Calculated properties

## CuGaNb in Cmcm, no. 63
r²SCAN results
net magnetic moment: 0.00 μB/atom

## CuV2O6 in Cmmm
r²SCAN results
volume: 22.6 Å³/atom